r²SCAN with HSE06 band edges run on columbite-type MgV2O6 (Pbcn), Cl on O's site, site 8d at 0.1 0.4 0.05 (remark: further charges may be stable) finished: FWHM at room temperature of the luminescence from hole capture by a centre of charge 0 = 0.60 eV
r²SCAN with HSE06 band edges run on anorthite (CAS2) (P-1, no. 2), substitutional B on the Si site, Wyckoff site 2i, x = 0.4, y = 0.76, z = 0.45 (remark: further charges may be stable) finished: emission linewidth at room temperature for electron capture by the 0 charge state = 0.94 eV
DD-RSH-CAM run on GaAs (gallium(III) arsenide), substitutional Bi on the Ga site (remark: further charges may be stable) finished: FWHM at room temperature of the luminescence from hole capture by a centre of charge 0 = 0.23 eV
r²SCAN+rVV10 with HSE06 band edges run on CuBiO₂ (P2₁/m, no. 11), substitutional Cl on the O site, 2e (0.8, 0.25, 0.92) finished: FWHM at room temperature of the luminescence from hole capture by a centre of charge -1 = 0.39 eV
r²SCAN with HSE06 band edges run on Be₃ZnSe₄ (P-43m, no. 215), Se vacancy defect (remark: further charges may be stable) finished: emission linewidth at room temperature for electron capture by the +2 charge state = 0.47 eV
r²SCAN with HSE06 band edges run on MgGeTeO₆ (P-31c, no. 163), Ge-on-Mg antisite defect (remark: further charges may be stable) finished: FWHM at room temperature of the luminescence from hole capture by a centre of charge 0 = 0.63 eV
r²SCAN with HSE06 band edges run on ordered Ba₀.₅Ca₀.₅O (Pnma, no. 62), Ba vacancy defect (remark: further charges may be stable) finished: emission linewidth at room temperature for electron capture by the -1 charge state = 0.55 eV
r²SCAN with HSE06 band edges run on Ga₃LaCaS₇ (P2₁, no. 4), substitutional Y on the Ca site finished: FWHM at room temperature of the luminescence from hole capture by a centre of charge -1 = 0.57 eV
r²SCAN+rVV10 with HSE06 band edges run on 3R-molybdenum diselenide, Mo interstitial finished: FWHM at room temperature of the luminescence from hole capture by a centre of charge 0 = 0.20 eV
r²SCAN with HSE06 band edges run on Li₂W₂O₇ (lithium ditungstate) (P-1, no. 2), O vacancy defect, Wyckoff site 2i, x = 0.08, y = 0.71, z = 0.87 finished: FWHM at room temperature of the luminescence from hole capture by a centre of charge +1 = 0.75 eV
r²SCAN with HSE06 band edges run on alpha-magnesium orthogermanate, Ge interstitial finished: emission linewidth at room temperature for electron capture by the +3 charge state = 0.73 eV
r²SCAN+rVV10 with HSE06 band edges run on Sn₂Mg₂As₃P (C2, no. 5), P vacancy defect finished: FWHM at room temperature of the luminescence from hole capture by a centre of charge -1 = 0.24 eV